Calculated properties

We ran rVV10 on a free-standing 2D crystal of CuAgS₆ (C2/m, #12) (2 monolayers) and found that its work function is 5.2 eV.
We ran DFT (PBEsol) on Sb substituting for S (site 1 of 2) in a sheet of Mo2S2SeTe (1 in 12) (remark: doubtful) and found that its work function is 4.9 eV.